HfO₆Sr₂Ta in P2₁/c by r2SCAN+rVV10 => energy of formation -3.42 eV per atom
S₃Sc₃Se in Cm by DFT-r2SCAN => density 3.55 g/cm³, energy above competing phases 4 meV/atom, cohesive energy 5.49 eV/atom, states at Fermi level 0.30 per eV per atom
Li2NiSn in F-43m by DFT-r2SCAN => bulk modulus 70 GPa
F₂LaN₃ in P2₁/m by r2SCANh => computed band gap 5.33 eV